Simulation summary

Within r2SCAN+rVV10, an isolated Ni adatom on Ta(110) under 3% biaxial compressive strain (remark: not checked against measurements) is found to have a hopping diffusion barrier in the easiest direction of 0.468 eV.

gaseous RhClBr2 (name: dibromochlororhodium) was studied in binary-encounter-Bethe (BEB) theory on G0W0 levels//ωB97X-D3(BJ) (remark: not checked against measurements; a ground state's spin is unsure), where its total electron-impact ionization cross section at 70 eV equals 17.6 Å², its total electron-impact ionization cross section at 100 eV equals 16.9 Å², its total electron-impact ionization cross section at 200 eV equals 13.2 Å², its total electron-impact ionization cross section at 500 eV equals 7.63 Å² and its total electron-impact ionization cross section at 1000 eV equals 4.59 Å².

Within DD-RSH-CAM, a H dopant on a S site (HS) in stibnite antimony trisulfide (on the 4c site with 3 Sb neighbours at a mean 2.75 Å) (remark: this method missed its lab check) is found to have a highest stable charge of 1 e and a lowest stable charge of -1 e.

Within hybrid DFT (HSE06), a C dopant on a Si site (CSi) in β-silicon nitride (#176) (net spin 1 μB at charge -1 and 0 μB at charge -2) (remark: one charge is never the lowest (negative U); from an extrapolated curve; such barriers missed their lab check, and real ones can be far lower) is found to have a classical capture barrier from the configuration-coordinate curves (hole capture at charge -2) of 1.31 eV.

A surface Ti atom (bonded to 5 O, and to F of the adsorbate; 1.7 Å below the adsorbate-free surface's top heavy atom; Ti-O 1.89 to 2.03 Å, Ti-adsorbate F 2.07 Å) beside intact adsorbed MoF6 on hydroxylated anatase TiO2 (001) facet with 4.7 singly coordinated OH groups per nm² (coverage 0.78 per nm²) was studied in r2SCAN on r2SCAN+rVV10 geometries (remark: the real surface's full reconstruction is left out; at best metastable, as a reacted form is lower), where its Bader charge of Ti (ground state) equals 2.34 e and its Bader charge of Ti (with the core hole, counting its charge) equals 2.13 e.

An ordered monolayer of the phosphonic acid C10H6F17O3P (R-PO(OH)2 → RPO3H* + ½ H2, R = 1H,1H,2H,2H-perfluorodecyl) on clean Ni(111) was studied in rev-vdW-DF2 (remark: not checked against measurements; a small difference, which magnifies errors), where its reaction energy per added molecule (on going from 2.40 to 2.75 per nm², negative if favourable) equals -0.3 eV and its reaction energy per added molecule (on going from 2.75 to 3.21 per nm², negative if favourable) equals -3.7 eV.

Within rev-vdW-DF2 on r2SCAN+rVV10 geometries, one N2 molecule in a-CaMgSi2O6 (remark: not checked against measurements; a learned potential made the glass) is found to have a solution energy at the lowest site (from the free gas, negative if bound, median over 5 cells) of 0.68 eV.

Within DFT (r2SCAN), the O interstitial (O_i) in nickel monosilicide (#62) (most stable site, O next to 1 Si and 3 Ni, O taken from H2O with release of H2) (remark: not checked against measurements) is found to have a solution energy (without zero-point energy) of 2.49 eV and a solution energy (with zero-point energy) of 2.28 eV.

A vanadium dopant on a Ge site in rutile germanium dioxide (net spin 0 μB at charge +1 and 1 μB at charge 0) was studied in HISS (remark: such barriers missed their lab check, and real ones can be far lower), where its classical capture barrier from the configuration-coordinate curves (electron capture at charge +1) equals 1.36 eV, its Marcus capture barrier (electron capture at charge +1) equals 2.06 eV, its classical capture barrier from the configuration-coordinate curves (hole capture at charge 0) equals 0.01 eV and its Marcus capture barrier (hole capture at charge 0) equals 0.02 eV.

Within HSE06 on r2SCAN geometries, a Ga atom (bonded to 5 O; 3.17 Å from the defect) at interstitial H (charge -1; as H on metal; nearest metals In at 2.0 Å, In at 2.0 Å, Ga at 3.0 Å, Ga at 3.2 Å and In at 3.5 Å) in amorphous ternary oxide containing indium and gallium in a mole ratio of 2 to 1 (remark: such values missed their lab check; a learned potential made the glass; usually not the lowest form at this charge; includes a lasting rearrangement of the glass; the sign means little, as η is near 1) is found to have a quadrupole coupling C_Q of ⁷¹Ga of -16.3 MHz.

Within r2SCAN on HSE06 geometries, a Rh dopant on a Hf site (RhHf) in monoclinic hafnium oxide (charge -2, spin 1/2, about C1 symmetry, nucleus: O with 2 Hf at 1.99 to 2.09 Å and 1 Rh at 2.02 Å, 2.02 Å from the atom with the most spin) (remark: in a test radical the isotropic part was over 25% off the all-electron value) is found to have an isotropic ¹⁷O hyperfine coupling a of -2.95 MHz and an axial ¹⁷O hyperfine coupling b (A∥ = a + 2b) of -0.31 MHz.

a short-circuited TiC(111)/ZnO(0001)/TiC(111) capacitor with a wurtzite film and C-terminated electrodes (8 cation planes thick, rock-salt TiC strained to fit the film, abrupt single-domain model) was studied in RPBE on r2SCAN+rVV10 geometries (remark: the same calculation in r2SCAN+rVV10 missed its lab check; the electrode is strained by up to 5.7%; an electrode reconstructed; sensitive to the k-mesh; a band edge is near the Fermi level in r2SCAN+rVV10, so carriers may spill into the film; includes any change in the interface's bonding), where its change in the electron barrier on polarization switching (pointing away from the electrode minus toward it) equals -0.82 eV.

Within rev-vdW-DF2, the band of the antisymmetric Ru-C stretch of CH bonded to two C and Ru (mixed with the skeletal bend at CH bonded to two C and Ru; 2 modes per cell) at the reacting site after the step RuCp2 → Ru(C5H5)* + C5H5* on clean Ir(111) (1.0 nm² cell) (remark: the product may have lower forms) is found to have a mean length of the stretching bonds of 2.242 Å.

the aqueous oxidation of the Si-H bond of Si(OH)-H on an edge of a ten-atom cage cut from silicon and capped with H, as on a (100) face (a cluster model of silicon) by peracetic acid with HF (3 further explicit waters, etchant at 1 mol/L, its parts already together, an alternative to the lowest path found, one-step oxidation) was studied in PBE0-D3(BJ)/SMD//B3LYP-D4 (remark: this method missed its lab check), where its Gibbs energy barrier at 25 °C (largest rise from the reactants or any minimum reached first) equals 88.0 kJ/mol.

A W dopant on a Ta site (WTa) in Ta4N3 (#139) (vacancy-ordered rock-salt structure, the lowest of the inequivalent sites) was studied in optB86b-vdW on r2SCAN geometries (remark: not checked against measurements), where its solution energy (against bulk W and bulk Ta) equals 1.36 eV.

Within LAK on r2SCAN geometries, the 78 O atoms in amorphous ternary oxide containing indium and zinc in a mole ratio of 1 to 5 (defect-free, quenched sample 3) (remark: such values missed their lab check; a learned potential made the glass) is found to have a mean size of the quadrupole coupling C_Q of ¹⁷O (over all) of 2.29 MHz, a mean size of the quadrupole coupling C_Q of ¹⁷O (over the 4 bonded to 3 metals) of 4.07 MHz, a mean size of the quadrupole coupling C_Q of ¹⁷O (over the 71 bonded to 4 metals) of 2.18 MHz and a mean size of the quadrupole coupling C_Q of ¹⁷O (over the 3 bonded to 5 metals) of 2.48 MHz.

A C atom (bonded to H, 2 C and Ru; one of 4 alike) of intact adsorbed tricarbonyl(1,3-cyclohexadiene)ruthenium on p(2×1)-O/Mo(110) (0.5 ML, threefold hollow) (coverage 0.89 per nm²) was studied in r2SCAN ΔSCF on r2SCAN+rVV10 geometries (remark: not checked against measurements; a bond of the surface opens), where its core-level C 1s binding-energy shift (relative to C bonded to H, 2 C and Ru in gaseous Ru(chd)(CO)3, a mean over 4 such atoms, after adding the adsorbate-free surface's work function) equals -1.37 eV, its initial-state part of the C 1s shift (relative to C bonded to H, 2 C and Ru in gaseous Ru(chd)(CO)3, a mean over 4 such atoms, after adding the adsorbate-free surface's work function) equals 0.90 eV and its final-state (screening) part of the C 1s shift (relative to C bonded to H, 2 C and Ru in gaseous Ru(chd)(CO)3, a mean over 4 such atoms, after adding the adsorbate-free surface's work function) equals -2.27 eV.

One impact of a neutral 25 eV H atom on dimerized Si(100) (2×1) with a single H chemisorbed on every dimer atom (incident along the normal, on a line that passes 1.92 Å from Si 1.2 Å below the top and 0.14 Å from Si 2.5 Å below the top, slab at 0 K, depths below the host's highest atom, negative above it) was studied in r2SCAN molecular dynamics (remark: the pseudopotentials make the closest collision's repulsion too low; one trajectory, not a mean), where its depth of the projectile (at 5.6 fs) equals 1.41 Å, its depth of the projectile (at 6.4 fs) equals 1.79 Å, its depth of the projectile (at 9.3 fs) equals 0.56 Å, its depth of the projectile (at 12.2 fs) equals -1.03 Å, its depth of the projectile (at 15.2 fs) equals -2.77 Å and its depth of the projectile (at 18.3 fs) equals -4.59 Å.

Within DFT (LDA), a bilayer of GaSe-type GaInS2 (S-Ga-In-S from the bottom) on GaSe-type GaInS2 (S-In-Ga-S from the bottom) sliding from AbbA BaaB to AbbA CbbC stacking (sites lettered from the bottom, anions in capitals) (remark: not checked against measurements) is found to have a lattice constant (fixed at the lone layer's) of 3.660 Å, a sliding barrier (out of AbbA CbbC stacking) of 18.99 meV per unit cell, a sliding barrier per area (out of AbbA CbbC stacking) of 1.636 meV/Å², a sliding barrier (out of AbbA BaaB stacking) of 15.89 meV per unit cell and a peak interlayer shear stress (out of AbbA CbbC stacking) of 418 MPa.

Within HSE06 ΔSCF on r2SCAN+rVV10 geometries, a surface Si atom (bonded to 3 O, and to C of the adsorbate; 3.3 Å below the adsorbate-free surface's top heavy atom) beside reacted CF2 (inserted into a surface Si-O bond) on amorphous SiO2 bearing 4.1 fluorine atoms per square nanometer (coverage 0.69 per nm²) (remark: its lab check passed, but had no case like this; one small patch, and a learned potential made the glass; the surface is metastable, as it has a lower form; other products may be lower) is found to have a core-level Si 2p3/2 binding energy (from the vacuum level of the adsorbate-free surface, calibrated to one measured line) of 109.05 eV and a core-level Si 2p3/2 binding-energy shift (relative to the substrate's own line) of -0.52 eV.

An ordered monolayer of the alcohol C12H26O (R-OH → RO* + ½ H2, R = dodecyl) on bare RuAl(110) (5.32 molecules per nm², 2 per cell) was studied in rev-vdW-DF2 (remark: not checked against measurements; r2SCAN+rVV10's magnetism here may be an artefact), where its reaction energy per molecule (from the uncoated surface and the gas, negative if favourable) equals -1.89 eV, its reaction energy per area (from the uncoated surface and the gas, negative if favourable) equals -10.0 eV/nm² and its work function of the uncoated surface equals 4.94 eV.

A surface Ga atom (bonded to 3 N, and to O of the adsorbate; level with the adsorbate-free surface's top heavy atom) beside intact adsorbed AlMe2(OiPr) on bare GaN(10-10) (coverage 1.01 per nm²) was studied in r2SCAN on r2SCAN+rVV10 geometries (remark: at best metastable, as a reacted form is lower), where its Bader charge of Ga (ground state) equals 1.67 e and its Bader charge of Ga (with the core hole, counting its charge) equals 2.01 e.

2D HfOF2 (monolayer, NbOI2 prototype) (relaxed from a polar start) was studied in DFT-PBEsol (remark: not checked against measurements; it has no polar well), where its valence band maximum relative to the vacuum above equals -6.740 eV and its conduction band minimum relative to the vacuum above equals -3.121 eV.

A Cl dopant on a S site (ClS) in 2H-tungsten disulfide (net spin 0 μB at charge +1 and 1 μB at charge 0) was studied in HISS + one-dimensional multiphonon theory with HSE06 coupling (remark: the carrier changes its orbital on the way; such values missed their lab check badly, and real capture can be far faster), where its direct multiphonon capture cross-section at 300 K (hole capture at charge 0) equals 5.4e-19 cm².